[r2SCAN + Boltzmann transport with a constant mean free path] CaZnSn [P63mc], r2SCAN lattice parameters and atomic positions (remark: not checked against measurements): transverse orbital magnetoresistance Δρ/ρ at Bλ = 100 T nm (averaged over three axes) = 2.1 %, transverse orbital magnetoresistance Δρ/ρ at Bλ = 1000 T nm (averaged over three axes) = 120 %, ordinary (orbital) longitudinal magnetoresistance averaged over three axes at a field–mean-free-path product of 100 T nm = 0.28 %, ordinary (orbital) longitudinal magnetoresistance averaged over three axes at a field–mean-free-path product of 1000 T nm = 6.3 %
[r2SCAN + Boltzmann transport with a constant mean free path] Y2BiO2 [I4/mmm], r2SCAN lattice parameters and atomic positions (remark: not checked against measurements): transverse orbital magnetoresistance Δρ/ρ at Bλ = 100 T nm (averaged over three axes) = 0.52 %, transverse orbital magnetoresistance Δρ/ρ at Bλ = 1000 T nm (averaged over three axes) = 21 %, ordinary (orbital) longitudinal magnetoresistance averaged over three axes at a field–mean-free-path product of 100 T nm = 0.18 %, ordinary (orbital) longitudinal magnetoresistance averaged over three axes at a field–mean-free-path product of 1000 T nm = 4.9 %
[r2SCAN with spin–orbit coupling + Boltzmann transport with a constant mean free path] Ba2MgIr4Ge4 [Cmcm], r2SCAN-relaxed structure, b < a < c (remark: not checked against measurements): transverse orbital magnetoresistance Δρ/ρ at Bλ = 100 T nm (averaged over three axes) = 3.7 %, transverse orbital magnetoresistance Δρ/ρ at Bλ = 1000 T nm (averaged over three axes) = 110 %, ordinary (orbital) longitudinal magnetoresistance averaged over three axes at a field–mean-free-path product of 100 T nm = 1.2 %, ordinary (orbital) longitudinal magnetoresistance averaged over three axes at a field–mean-free-path product of 1000 T nm = 19 %
[HSE06 + Boltzmann transport with a constant mean free path] Ni2ZnGe [Fm-3m], r2SCAN lattice parameters and atomic positions (remark: not checked against measurements): transverse orbital magnetoresistance Δρ/ρ at Bλ = 100 T nm (averaged over three axes) = 0.47 %, transverse orbital magnetoresistance Δρ/ρ at Bλ = 1000 T nm (averaged over three axes) = 14 %, ordinary (orbital) longitudinal magnetoresistance averaged over three axes at a field–mean-free-path product of 100 T nm = 0.13 %, ordinary (orbital) longitudinal magnetoresistance averaged over three axes at a field–mean-free-path product of 1000 T nm = 5.7 %
[r2SCAN + Boltzmann transport with a constant mean free path] Sc2Pt [Pnma], r2SCAN-relaxed structure, b < a < c (remark: not checked against measurements): transverse orbital magnetoresistance Δρ/ρ at Bλ = 100 T nm (averaged over three axes) = 2.7 %, transverse orbital magnetoresistance Δρ/ρ at Bλ = 1000 T nm (averaged over three axes) = 60 %, ordinary (orbital) longitudinal magnetoresistance averaged over three axes at a field–mean-free-path product of 100 T nm = 1.0 %, ordinary (orbital) longitudinal magnetoresistance averaged over three axes at a field–mean-free-path product of 1000 T nm = 17 %
[PBEsol + Boltzmann transport with a constant mean free path] C14 Laves phase Li2Ca [P63/mmc], r2SCAN lattice parameters and atomic positions (remark: not checked against measurements): transverse orbital magnetoresistance Δρ/ρ at Bλ = 100 T nm (averaged over three axes) = 7.4 %, transverse orbital magnetoresistance Δρ/ρ at Bλ = 1000 T nm (averaged over three axes) = 110 %, ordinary (orbital) longitudinal magnetoresistance averaged over three axes at a field–mean-free-path product of 100 T nm = 3.7 %, ordinary (orbital) longitudinal magnetoresistance averaged over three axes at a field–mean-free-path product of 1000 T nm = 40 %
[LAK + Boltzmann transport with a constant mean free path] antiperovskite Y3TlC [Pm-3m], r2SCAN structure (remark: not checked against measurements; its Fermi surface is small, so slight doping could change this greatly): transverse orbital magnetoresistance Δρ/ρ at Bλ = 100 T nm (averaged over three axes) = 7.9 %, transverse orbital magnetoresistance Δρ/ρ at Bλ = 1000 T nm (averaged over three axes) = 250 %, ordinary (orbital) longitudinal magnetoresistance averaged over three axes at a field–mean-free-path product of 100 T nm = 1.8 %, ordinary (orbital) longitudinal magnetoresistance averaged over three axes at a field–mean-free-path product of 1000 T nm = 14 %
[HSE06 + Boltzmann transport with a constant mean free path] Y2Ru3Ge5 [Ibam], DFT-r2SCAN optimised structure, c_0 < a_0 < b_0 (remark: not checked against measurements; this method found a gap on its coarse mesh, which may be false): transverse orbital magnetoresistance Δρ/ρ at Bλ = 100 T nm (averaged over three axes) = 8.2 %, transverse orbital magnetoresistance Δρ/ρ at Bλ = 1000 T nm (averaged over three axes) = 160 %, ordinary (orbital) longitudinal magnetoresistance averaged over three axes at a field–mean-free-path product of 100 T nm = 4.0 %, ordinary (orbital) longitudinal magnetoresistance averaged over three axes at a field–mean-free-path product of 1000 T nm = 36 %
[r2SCAN + Boltzmann transport with a constant mean free path] TlCu2Se2 [I4/mmm], r2SCAN lattice parameters and atomic positions (remark: not checked against measurements): transverse orbital magnetoresistance Δρ/ρ at Bλ = 100 T nm (averaged over three axes) = 1.1 %, transverse orbital magnetoresistance Δρ/ρ at Bλ = 1000 T nm (averaged over three axes) = 40 %, ordinary (orbital) longitudinal magnetoresistance averaged over three axes at a field–mean-free-path product of 100 T nm = 0.63 %, ordinary (orbital) longitudinal magnetoresistance averaged over three axes at a field–mean-free-path product of 1000 T nm = 22 %
[HSE06 + Boltzmann transport with a constant mean free path] Pd5AlI2 [I4/mmm], r2SCAN lattice parameters and atomic positions (remark: not checked against measurements; without dispersion, so weakly bound layers or chains may lie too far apart): transverse orbital magnetoresistance Δρ/ρ at Bλ = 100 T nm (averaged over three axes) = 0.71 %, transverse orbital magnetoresistance Δρ/ρ at Bλ = 1000 T nm (averaged over three axes) = 33 %, ordinary (orbital) longitudinal magnetoresistance averaged over three axes at a field–mean-free-path product of 100 T nm = 0.14 %, ordinary (orbital) longitudinal magnetoresistance averaged over three axes at a field–mean-free-path product of 1000 T nm = 5.9 %
[PBEsol + Boltzmann transport with a constant mean free path] Mo3Sb7 [Im-3m], r2SCAN structure (remark: not checked against measurements): transverse orbital magnetoresistance Δρ/ρ at Bλ = 100 T nm (averaged over three axes) = 2.9 %, transverse orbital magnetoresistance Δρ/ρ at Bλ = 1000 T nm (averaged over three axes) = 61 %, ordinary (orbital) longitudinal magnetoresistance averaged over three axes at a field–mean-free-path product of 100 T nm = 1.7 %, ordinary (orbital) longitudinal magnetoresistance averaged over three axes at a field–mean-free-path product of 1000 T nm = 25 %
[r2SCAN + Boltzmann transport with a constant mean free path] YAuGe [P63mc], r2SCAN structure (remark: not checked against measurements): transverse orbital magnetoresistance Δρ/ρ at Bλ = 100 T nm (averaged over three axes) = 3.1 %, transverse orbital magnetoresistance Δρ/ρ at Bλ = 1000 T nm (averaged over three axes) = 120 %, ordinary (orbital) longitudinal magnetoresistance averaged over three axes at a field–mean-free-path product of 100 T nm = 0.51 %, ordinary (orbital) longitudinal magnetoresistance averaged over three axes at a field–mean-free-path product of 1000 T nm = 8.0 %